First-principles data

formula; symmetry; case; theory; result; lab value
hexagonal Ca2H3PO6; P-62m; -; DFT (r2SCAN); "density 2.793 g/cm³; mean distance to the nearest neighbour 1.397 Å; lattice constant a 6.498 Å; lattice constant c 3.416 Å; mean distance from the P site to its 3 nearest neighbours 1.475 Å"; -
cubic Sr2GaBiO6 (strontium gallium bismuth oxide); Fm-3m; -; DFT-PBEsol; "density 6.968 g/cm³; mean distance to the nearest neighbour 2.149 Å; lattice constant a 8.063 Å; mean distance from the Bi site to its 6 nearest neighbours 2.072 Å"; -
hexagonal hafnium disulphide (HfS2); P6_3/mmc; -; PBE+D3(BJ); "density 6.241 g/cm³; mean distance to the nearest neighbour 2.560 Å; lattice constant a 3.509 Å; lattice constant c 12.11 Å; shortest distance from Hf to another atom 2.560 Å"; HfS2 (hexagonal, P-3m1): density 6 g/cm³
rhombohedral Zr3Si3N8; R3; -; DFT-PBEsol; "density 4.781 g/cm³; mean distance to the nearest neighbour 1.810 Å; lattice constant a 9.186 Å; lattice constant c 6.701 Å; mean distance from the Zr site to its 4 nearest neighbours 2.103 Å"; -
tetragonal intermetallic Ag6ZnMg; P4/mmm; -; DFT-PBE; "density 8.739 g/cm³; mean distance to the nearest neighbour 2.890 Å; lattice constant a 4.154 Å; lattice constant c 8.116 Å; mean distance from the Mg site to its 12 nearest neighbours 2.933 Å"; -
hexagonal WTaS4 (tungsten tantalum sulfide); P-6m2; -; rev-vdW-DF2; "density 7.319 g/cm³; mean distance to the nearest neighbour 2.445 Å; lattice constant a 3.245 Å; lattice constant c 12.27 Å; mean distance from the Ta site to its 6 nearest neighbours 2.459 Å"; -
MoRu; P4/mmm; -; DFT-PBEsol; "density 11.40 g/cm³; mean distance to the nearest neighbour 2.719 Å; lattice constant a 2.744 Å; lattice constant c 3.808 Å; mean distance from the Mo site to its 14 nearest neighbours 2.882 Å"; -
BiPFe2O6; R3m; no spin; DFT-PBEsol; "density 6.211 g/cm³; mean distance to the nearest neighbour 1.756 Å"; -
V4CrN5; I4/m; -; DFT (r2SCAN); "density 6.178 g/cm³; mean distance to the nearest neighbour 2.012 Å; lattice constant a 6.586 Å; lattice constant c 4.037 Å; mean distance from the V site to its 6 nearest neighbours 2.075 Å"; -
monoclinic Al4P3As; Cm; -; DFT-PBE; "density 2.663 g/cm³; mean distance to the nearest neighbour 2.393 Å; lattice constant a 13.04 Å; lattice constant b 3.934 Å; lattice constant c 6.809 Å; β of the conventional cell 100.0 °"; -
monoclinic PtPdSe4 (platinum palladium selenide); P2/m; -; rev-vdW-DF2; "density 8.448 g/cm³; mean distance to the nearest neighbour 2.531 Å; lattice constant a 4.888 Å; lattice constant b 3.783 Å; lattice constant c 6.563 Å; β of the conventional cell 90.24 °"; -
AlB2-type titanium diboride; -; -; DFT-PBEsol; "density 4.592 g/cm³; mean distance to the nearest neighbour 1.949 Å; lattice constant a 3.018 Å; lattice constant c 3.186 Å; mean distance from the Ti site to its 12 nearest neighbours 2.361 Å"; density 4520 kg/m³, or 4.52 g/cm³ (hexagonal), a = 3.02, c = 3.21 Å (C32)
rock-salt mercuric sulfide; Fm-3m; -; DFT-PBEsol; "density 9.451 g/cm³; mean distance to the nearest neighbour 2.734 Å; lattice constant a 5.468 Å; mean distance from the Hg site to its 6 nearest neighbours 2.734 Å"; HgS (cinnabar, P3121): density 8.09 g/cm³
triclinic BiNa2SbO4; P1; -; DFT-PBE; "density 5.642 g/cm³; mean distance to the nearest neighbour 2.136 Å; lattice constant a 6.031 Å; lattice constant b 7.525 Å; lattice constant c 9.445 Å"; -
rhombohedral Al5AsSb4; R3m; -; DFT-PBEsol; "density 4.129 g/cm³; mean distance to the nearest neighbour 2.605 Å; lattice constant a 4.295 Å; lattice constant c 52.63 Å; mean distance from the Al site to its 4 nearest neighbours 2.632 Å"; -
tetragonal ZrHf2Si2N5; I4/mmm; -; DFT-PBE; "density 8.700 g/cm³; mean distance to the nearest neighbour 2.051 Å; lattice constant a 3.171 Å; lattice constant c 21.81 Å; mean distance from the Si site to its 6 nearest neighbours 2.144 Å"; -
trigonal AlGa2N3 (aluminum gallium nitride); P3m1; -; DFT (LDA); "density 5.353 g/cm³; mean distance to the nearest neighbour 1.904 Å; lattice constant a 3.131 Å; lattice constant c 15.24 Å; mean distance from the Al site to its 4 nearest neighbours 1.893 Å"; -
YN; P63/mmc; started as NiAs type; DFT-PBE; "density 5.659 g/cm³; mean distance to the nearest neighbour 2.475 Å; lattice constant a 3.411 Å; lattice constant c 5.996 Å; shortest distance from Y to another atom 2.475 Å"; YN (Fm-3m): density 5.89 g/cm³ (X-ray density)
CdHgTe2; P3m1; P3m1 order with 25% unlike pairs; DFT-PBE; "density 6.439 g/cm³; mean distance to the nearest neighbour 2.875 Å; lattice constant a 4.691 Å; lattice constant c 30.76 Å"; -
B1 germanium carbide; -; -; DFT (LDA); "density 7.019 g/cm³; mean distance to the nearest neighbour 2.155 Å; lattice constant a 4.311 Å; shortest distance from Ge to another atom 2.155 Å"; -
hexagonal WSi (tungsten silicide); P-6m2; -; DFT-PBEsol; "density 11.98 g/cm³; mean distance to the nearest neighbour 2.509 Å; lattice constant a 3.111 Å; lattice constant c 3.505 Å; mean distance from the Si site to its 6 nearest neighbours 2.509 Å"; -
trigonal CaHgOSe; P3m1; -; DFT-PBEsol; "density 6.023 g/cm³; mean distance to the nearest neighbour 2.362 Å; lattice constant a 4.045 Å; lattice constant c 6.531 Å; mean distance from the Ca site to its 3 nearest neighbours 2.344 Å"; -
orthorhombic Pt2GeSi; Pmc2_1; -; DFT-PBEsol; "density 13.07 g/cm³; mean distance to the nearest neighbour 2.440 Å; lattice constant a 3.662 Å; lattice constant b 6.015 Å; lattice constant c 5.663 Å; mean distance from the Pt site to its 10 nearest neighbours 2.704 Å"; -
tetragonal Mg3CdSeTe3; P4/mmm; -; DFT-PBEsol; "density 5.387 g/cm³; mean distance to the nearest neighbour 2.916 Å; lattice constant a 5.832 Å; lattice constant c 5.865 Å; mean distance from the Mg site to its 6 nearest neighbours 2.921 Å"; -